Simulation summary

We ran HSE06+D3(BJ) on C12H18Cd2Cl4N6Te2 in P-1 and found that its E_f is -0.21 eV atom⁻¹. When HfPt2NiGe2 in P-4m2 is calculated with MACE-MPA-0 (machine-learned potential), the min. optical phonon freq. at Γ (imag. as negative) is 45.21 cm-1. We ran HSE06 on MoMnTe4 in P-3m1 and found that its calculated band-gap energy is 0.00 eV. We ran PBEsol on Cs2PtC6N6 in P-31m (remark: doubtful) and found that its directional harmonic mean hole mass ⟨1/m_h*⟩⁻¹ is 5.481 m0. We ran PBEsol on Mo4CrSi3 in I4/mcm and found that its density of states N(E) averaged over approximately E_F ± 0.4 eV is 0.698 states/eV per atom. We ran PBEsol on Rh2Co7Ni in P3m1 (under 20 GPa) and found that its lattice constant a is 2.479 Å, its c-axis length is 19.62 Å, its ρ_calc is 10.77 g/cm^3, its average nearest-neighbor distance ⟨d_NN⟩ is 2.385 Å and its average of the 12 shortest interatomic distances from the Rh site is 2.500 Å. We ran DD-RSH-CAM on C2H6Hg in P21/c and found that its calculated band-gap energy is 6.94 eV. We ran rVV10 on C6H3F3 in C2/c (at 3 GPa) and found that its average electron effective mass is 2.66 m0. We ran HSE06 on C3H9Br2IS in C2/c and found that its calculated band-gap energy is 3.52 eV. When KAuC2N2 in R-3m is calculated with MS2, the directional harmonic mean hole mass ⟨1/m_h*⟩⁻¹ is 3.214 m0. When Cr3PtN in P-4m2 is calculated with HSE06, the magnetization M is 0.00 μB/atom. We ran HSE06 on Y4Au2ZnGa in R-3m and found that its V/N is 23.3 Å³/atom. We ran r²SCAN on MgMnSi in P4/nmm (-1.2% [001] uniaxial strain) (remark: doubtful) and found that its atomic orbital magnetic moment (most magnetic element) is 0.021 Bohr magnetons, its E_strained − E_unstrained is 1.198 meV per atom and its uniaxial stress (+ tensile, − compressive) is -1.962 GPa. When Co3PdTe8 in C2/m (-0.8% [010] uniaxial strain) is calculated with r²SCAN, the V/N is 23.7 Å³/atom. We ran PET-OMat-S (machine-learned potential) on Co5Cu in P2/m (-3% (010) biaxial strain) and found that its V/N is 10.6 Å³/atom. We ran PBEsol on RuIrNi2Al4 in Pmm2 (+0.75% (001) biaxial strain) (remark: doubtful: the k-mesh, or the interpolation on it, may be too coarse) and found that its density of states N(E) averaged over approximately E_F ± 0.2 eV is 0.438 states/eV per atom. We ran DD-PBE0 on NaCdCl3 in R-3 (cell parameters taken from NaCdBr3) and found that its calculated band-gap energy is 6.34 eV. When Hf3CdHg2Ga6 in C2/m (under 12 GPa) is calculated with PET-MAD-S 1.6 (machine-learned potential), the V/N is 16.3 Å³/atom. We ran PBEsol on CoAu2In in Pmmm and found that its E_f is 0.04 eV atom⁻¹. When Ni12InSi3 in P4/mmm is calculated with PBEsol, the E_f is -0.40 eV atom⁻¹. We ran PBEsol on MnFe5Cd4 in P4/mmm (remark: doubtful) and found that its stiffness matrix element C12 is 50.60 GPa, its stiffness matrix element C13 is 94.35 GPa, its stiffness matrix element C33 is 181.7 GPa, its stiffness matrix element C44 is 83.02 GPa, its Poisson's ratio (Hill) is 0.296 and its longitudinal sound velocity v_l (polycrystalline) is 4.917 km s⁻¹. We ran PET-OMat-S (machine-learned potential) on Ni2PdIn2 in P3m1 (remark: without LO-TO splitting) and found that its highest Γ-point phonon frequency is 246 cm-1. We ran HSE06 on Zr3Co3Zn2Hg in Amm2 (Amm2-ordered, unlike-pair fraction 50%) and found that its density of states N(E) averaged over approximately E_F ± 0.4 eV is 0.425 states/eV per atom, its spin polarization around the Fermi energy is 17.72 % and its maximum local spin moment is 1.871 Bohr magnetons. We ran PBEsol on MnNi5Ga6 in Immm (remark: not the ground state) and found that its ρ_calc is 8.859 g/cm^3, its average nearest-neighbor distance ⟨d_NN⟩ is 2.467 Å, its lattice constant a is 4.001 Å, its lattice constant b is 5.933 Å, its c-axis length is 12.11 Å and its average of the 8 shortest interatomic distances from the Ni site is 2.497 Å. When silver tantalate (AgTaO3) in C2/m (under 1.5 GPa) is calculated with r²SCAN, the largest Ta–ligand distance in the first coordination shell is 2.219 Å and the volume change is -1.468 %. When ordered HgS0.25Se0.5Te0.25 in R3m (-1.5% (10-10) biaxial strain) is calculated with r²SCAN, the lattice constant a is 4.443 Å, the c-axis length is 42.54 Å, the ρ_calc is 7.801 g/cm^3, the average nearest-neighbor distance ⟨d_NN⟩ is 2.647 Å, the largest Te–ligand distance in the first coordination shell is 2.819 Å and the perpendicular strain ε_⊥ along the (10-10) normal is 1.754 %. When TiW2Mo4Al in R3m is calculated with MS-PBEl, the density of states N(E) averaged over approximately E_F ± 0.4 eV is 0.822 states/eV per atom. We ran HISS on Tl2PuCl6 in P-3m1 and found that its directional harmonic mean hole mass ⟨1/m_h*⟩⁻¹ is 1.239 m0 and its maximum local spin moment is 3.933 Bohr magnetons. When Cs2CuAuCl2Br4 in I4/mmm (-1% [100] uniaxial strain) is calculated with TASK (remark: doubtful), the directional harmonic mean hole mass ⟨1/m_h*⟩⁻¹ is 0.386 m0. When CoNi4Si10 in C2/m is calculated with r2SCAN+rVV10 (remark: doubtful: it includes the strain energy of another functional's geometry), the E_f is -0.41 eV atom⁻¹. We ran PET-MAD-S 1.6 (machine-learned potential) on lithium hexafluoroplumbate (Li2PbF6) in P321 and found that its E_f is -2.61 eV atom⁻¹. We ran WC on Ag2AsOF5 in Imm2 (remark: doubtful: it includes the strain energy of another functional's geometry) and found that its E_f is -1.37 eV atom⁻¹.